DFT results

r²SCAN+rVV10 predicts that the etch step (*Ge)SiBr3 + Br(g) → *Ge• + SiBr4(g) (Br• breaking the last Si-Ge back bond, from the Si side) on Ge(111) with one H on each top Ge atom (A = 1.25 nm² per surface cell) (remark: not checked against measurements; the gas has taken charge in one state, which semilocal DFT tends to put too low; without the halogen atom's spin-orbit coupling) has an adsorption energy E_ads prior to reaction, with negative values for exothermic adsorption of -0.38 eV.
RPBE//r²SCAN+rVV10 predicts that the etch step (*O)SiF3 + Cl2(g) → *OCl + SiClF3(g) (Cl2 breaking the last Si-O back bond; once the site has reacted with 1 HF) on non-crystalline SiO2 with 4.1 F atoms per square nanometre (initial Si site coordination: 3 F at 1.56/1.56/1.57 Å + 1 O at 1.60 Å, A_cell = 1.45 nm²) (remark: not checked against measurements; one patch of a glass that a learned potential made; one site of one small amorphous model; the surface is metastable, as it has a lower form) has an adsorption energy E_ads prior to reaction, with negative values for exothermic adsorption of 0.12 eV, a reaction energy at infinite separation of both reactants and products of 1.09 eV, a reaction energy from the separated reactants to the separated products, at the best site found of 1.13 eV, a reaction energy before product desorption, relative to the separated reactants of 1.29 eV and an energy to desorb the gaseous product of -0.20 eV.
HSE06-D3(BJ)//r²SCAN+rVV10 gives the etch step (*Si)3Si(OH) + HCl(g) → (*Si)2SiCl(OH) + *SiH (HCl breaking the Si-Si back bond) on slab of Si(111) in which every first-layer atom is bonded to one OH (1.15 nm² slab model) (remark: not checked against measurements; a proton is already shared or passed in the adsorbed state) an adsorption energy ΔE_ads of the unreacted species (more negative = more strongly bound) of -0.53 eV.
RPBE//r²SCAN+rVV10 gives the etch step (*N)2(*NH)Ge(NH2) + HCl(g) → (*N)2(*NH)GeCl + NH3(g) (HCl replacing NH2; Ge in place of the reacting Si atom) on (0001)-oriented β-Si3N4 covered by NH2 and NH species at respective areal densities of 6.0 and 6.0 per nm² (1.50 nm² slab model) (remark: not checked against measurements; a proton is already shared or passed in the adsorbed state) an adsorption energy ΔE_ads of the unreacted species (more negative = more strongly bound) of -0.52 eV.
RPBE//r²SCAN+rVV10 gives the reaction S-H* + AlMe3 → S-AlMe2* + CH4 (first ligand exchange) on zinc-blende ZnS(110), with one H2S for each top Zn, a third of them split into SH and H (1.22 nm² cell) (remark: not checked against measurements; the reference surface relaxed to a lower form) an E_ads of the unreacted molecule (negative = bound) of -0.10 eV, an E_rxn (separated products vs. separated reactants) of -1.91 eV, a reaction energy ΔE, separated reactants → adsorbed products (before desorption) of -1.80 eV and a desorption energy of the volatile product of -0.12 eV.
ωB97M-V//r²SCAN+rVV10 gives the reaction CBr4(g) → CBr3* + Br* (dissociative adsorption) at the two atoms of one dimer (bare As and bare As) on clean GaAs(001)(2×4)-β2 (upper dimer, 2.55 nm² supercell) (remark: not checked against measurements; the adsorbed state is at another site) an E_ads of the unreacted molecule (negative = bound) of -0.45 eV.
HSE06-D3(BJ)//r²SCAN+rVV10 with a ωB97M-V cluster correction predicts that the etch step (*Ge)(*Si)Ge(OH)2 + H2O(g) → (*Si)Ge(OH)3 + *GeH (H2O breaking the Ge-Ge back bond; once the site has reacted with 1 H2O) on H-terminated Si0.5Ge0.5(100)-(2×1) with one H per dimer atom (at the Ge initially bonded to O at 1.79 and 1.80 Å, Si at 2.40 Å and Ge at 2.44 Å, breaking its 2.44 Å bond, 1.22 nm² cell) (remark: not checked against measurements; one random arrangement of the alloy) has an adsorption energy ΔE_ads of the unreacted species (more negative = more strongly bound) of -0.46 eV and a product energy relative to the separated reactants of 0.24 eV.
RPBE//r²SCAN+rVV10 predicts that the reaction NH3(g) → NH2* + H* (dissociative adsorption; NH2 goes to the Ge atom and H to the Sn atom) at the two atoms of one dimer (bare Ge and bare Sn) on otherwise H-covered Ge(001)-2×1 (2.56 nm² cell) (remark: not checked against measurements) has an E_ads of the unreacted molecule (negative = bound) of -0.64 eV and a reaction energy from separated reactants to product of -0.07 eV.
r²SCAN+rVV10 gives the reaction AlMe2(OiPr) → AlMe(OiPr)* + Me* (dissociative adsorption) on W(110) clean surface (lateral cell area of 1.13 nm²) (remark: not checked against measurements) an E_ads of the unreacted molecule (negative = bound) of -2.99 eV, a reaction energy from separated reactants to product of -3.25 eV and a reaction energy at the most stable site found, from separated reactants to product of -3.57 eV.
HSE06-D3(BJ)//r²SCAN+rVV10 predicts that the ligand transfer O* + BBr3 → O-BBr2* + Br*, which hands Br to a top Hf atom (originally bonded to 5 O) on bare amorphous HfO2 (1.19 nm² cell) (remark: not checked against measurements; one patch of a glass that a learned potential made) has an adsorption energy E_ads prior to reaction, with negative values for exothermic adsorption of -2.74 eV and a reaction energy relative to the separated reactants of -3.83 eV.
RPBE//r²SCAN+rVV10 gives the reaction N-Ta(NMe2)4* + N → N-Ta(NMe2)3(NMeCH2)* + NH (hydrogen abstraction by a radical; following N-H* + Ta(NMe2)5 → N-Ta(NMe2)4* + HNMe2; the grafted Ta is bonded to one N of the surface) on θ-TaN(0001), with a full layer of NH in the places of the next N (0.89 nm² cell) (remark: not checked against measurements; its electronic state is in doubt) an E_ads of the unreacted molecule (negative = bound) of -0.04 eV, an E_rxn (separated products vs. separated reactants) of -0.21 eV, a reaction energy ΔE, separated reactants → adsorbed products (before desorption) of -0.71 eV and a desorption energy of the volatile product of 0.50 eV.
RPBE//r²SCAN+rVV10 gives the etch step (*N)(*O)2Si(NH2) + HF(g) → (*O)2SiF(NH2) + *NH (HF breaking the Si-N back bond) on amorphous Si2N2O with NH2, OH and NH surface densities of 1.7, 3.4 and 3.4 nm⁻², respectively (Si site, starting coordination 2 O (1.63, 1.64 Å) + 2 N (1.71, 1.72 Å), rupture of the 1.72 Å bond, lateral cell area 1.18 nm²) (remark: not checked against measurements; one patch of a glass that a learned potential made; one site of one small amorphous model; the surface is metastable, as it has a lower form) an adsorption energy ΔE_ads of the unreacted species (more negative = more strongly bound) of -0.61 eV.